HSE run on Ru3CoAgAl4 (Fmm2, #42), under biaxial strain of +3.6% in the (001) plane, other dimensions fixed finished: spin polarization near E_F = -19.21 %, largest local spin magnetic moment μ_spin = 2.409 μB
r²SCAN run on BaCu2SnS4 (I222) finished: average volume per atom = 24.3 Å^3/atom
PET-OMat-S (machine-learned potential) run on Ti6W5Al (Immm, #71), +3% [100] uniaxial strain, lateral dimensions fixed finished: total energy per atom referenced to zero strain = 8.554 meV per atom, σ_uniaxial (tensile > 0) = 5.551 GPa
HSE run on CaFeCoC2 (I-4m2, #119) finished: density of electronic states g(E) within roughly 0.2 eV on either side of the Fermi level = 0.194 states/eV per atom, polycrystalline shear modulus in the Voigt-Reuss-Hill approximation = 87.08 GPa, E_VRH = 218.0 GPa, elastic stiffness constant C11 = 424.7 GPa, elastic stiffness constant C12 = 93.23 GPa, elastic stiffness constant C13 = 45.57 GPa
PET-OMat-S (machine-learned potential) run on HfFePtSi2 (I-4m2, #119), keeping the HfFeNiSi2 lattice finished: K_0 = 279 GPa
GGA-PBEsol run on ordered Al0.625Ga0.375N (C222, #21) finished: average volume per atom = 8.7 Å^3/atom
HSE run on Pb4CdS5 (R-3m, #166) finished: lattice parameter along the a axis = 4.143 Å, unit-cell edge length c = 50.79 Å, D_calc = 7.268 g/cc, mean nearest-neighbour distance = 2.913 Å
r²SCAN run on Ge2Sn7C (Imm2, #44) finished: calculated E_gap = 0.00 eV
PET-OMat-S (machine-learned potential) run on Au2InSn (Pm), Pm order with 0% unlike pairs finished: relative energy E_rel (reference: R3m ordering) = 6.975 meV per atom
r2SCAN-L run on C4H7BrINTe2 (Cc, #9), uniaxially strained by +1% along [001] finished: calculated E_gap = 2.00 eV
SevenNet-0 (machine-learned potential) run on Co3AuIn5Sn3 (Cm, #8) finished: heat of formation = -0.07 eV atom⁻¹
MACE-MPA-0 (machine-learned potential) run on CuBiTe3 (Cmc2_1, #36) finished: K_0 = 40 GPa